Formula & System & Theory & Remark & ΔE_seg for the lowest-energy segregation site, bulk W interstitial reference (negative = attractive) [eV] \\
\hline
sigma-9 (114)[1-10] symmetric tilt grain boundary in bcc W containing N & areal solute density 1/0.85 nm⁻² & PBEsol & the same calculation in r2SCAN missed its lab check & -2.53 \\